Computed values

r2SCAN meta-GGA run on MoSi2 (space group P6222), C40-type, [2-1-10] tensile loading, transverse and shear stresses relaxed (remark: treated as a metal, though r2SCAN gives it a small gap) finished: stiffness of the softest long-wavelength acoustic mode at a tensile strain of 15% = 28.1 GPa
r2SCAN meta-GGA run on ZrC (space group Fm-3m), under (110)[1-10] shear, all other stress components relaxed finished: lowest Christoffel eigenvalue ρv² over all propagation directions at 7% shear strain = 145.4 GPa, lowest Christoffel eigenvalue ρv² over all propagation directions at 10.5% shear strain = 126.7 GPa
r2SCAN meta-GGA run on RuSi (space group Pm-3m), in shear on (112) along [-1-11], other stresses relaxed finished: lowest Christoffel eigenvalue ρv² over all propagation directions at 10.5% shear strain = 70.0 GPa, lowest Christoffel eigenvalue ρv² over all propagation directions at 14% shear strain = 54.7 GPa
r2SCAN meta-GGA run on BN (space group P63mc), WZ, (0001)[2-1-10] shear loading, other σij = 0 finished: lowest Christoffel eigenvalue ρv² over all propagation directions at 28% shear strain = 23.7 GPa
r2SCAN meta-GGA run on HfO2 (space group Pca21), polar o-phase (b < c < a setting), uniaxial tensile stress along [001], lateral stresses relaxed finished: stiffness of the softest long-wavelength acoustic mode at a tensile strain of 8.8% = 27.9 GPa
r2SCAN meta-GGA run on Al3Sc (space group Pm-3m), L12 structure, in biaxial tension in (100), equal strains in the plane, free along its normal finished: smallest elastic wave modulus when biaxially strained by 6% = 32.6 GPa, smallest elastic wave modulus when biaxially strained by 8% = 5.4 GPa
r2SCAN meta-GGA run on Ti5Si3 (space group P63/mcm), Mn5Si3-type, uniaxial tension along [0001], other stress components relaxed (remark: run without spin, though a magnetic state lies lower at the highest stress; past the first instability in r2SCAN) finished: stiffness of the softest long-wavelength acoustic mode at a tensile strain of 10% = -5.2 GPa, stiffness of the softest long-wavelength acoustic mode at a tensile strain of 17.5% = 16.6 GPa
r2SCAN meta-GGA run on AlCo (space group Pm-3m), under [100] uniaxial compressive stress (remark: run without spin, though a magnetic state lies lower at the highest stress; past the first instability in r2SCAN) finished: stiffness of the softest long-wavelength acoustic mode at 8% compressive strain = -9.7 GPa, stiffness of the softest long-wavelength acoustic mode at 12% compressive strain = -66.6 GPa, stiffness of the softest long-wavelength acoustic mode at 20% compressive strain = -116.2 GPa, stiffness of the softest long-wavelength acoustic mode at 30% compressive strain = -130.1 GPa
r2SCAN meta-GGA run on Al3Ta (space group I4/mmm), D0₂₂, isotropic in-plane tension of (110), free to relax along the normal (remark: past the first instability in r2SCAN) finished: smallest elastic wave modulus when biaxially strained by 14% = 24.2 GPa
r2SCAN meta-GGA run on HfSi2 (space group Cmcm), C49 structure, axes c < a < b, in shear on (010) along [100], other stresses relaxed finished: lowest Christoffel eigenvalue ρv² over all propagation directions at 17.5% shear strain = 19.4 GPa
r2SCAN meta-GGA run on IrSi (space group Pnma), structure type MnP, lattice parameters b < a < c, [001] tensile test under uniaxial stress conditions finished: stiffness of the softest long-wavelength acoustic mode at a tensile strain of 15% = 38.9 GPa
r2SCAN meta-GGA run on Al2Pt (space group Fm-3m), cubic fluorite phase, isotropic in-plane tensile strain in (111), stress-free along the normal (remark: past the first instability in r2SCAN) finished: smallest elastic wave modulus when biaxially strained by 8% = 5.7 GPa, smallest elastic wave modulus when biaxially strained by 10% = -4.4 GPa, smallest elastic wave modulus when biaxially strained by 16% = -17.4 GPa